DFT results

We ran GGA-PBEsol on the (110) surface of chalcopyrite CuGaS2 (I-42d) (7.5 Å film) and found that its electron affinity χ is 4.01 eV. We ran GGA-PBEsol on the (11-20) surface of LaYO3 (P3m1) (5.7 Å film) and found that its electron affinity χ is 1.32 eV. We ran GGA-PBEsol on the (110) theta-Al2O3 surface (8.6 Å thick layer) and found that its electron affinity χ is 3.50 eV. Experimentally, Al2O3 (phase not stated) has an electron affinity of 1 eV. We ran HSE on an atomically thin sheet of ordered HfPtSe1.5S2.5 and found that its electron affinity χ is 4.51 eV.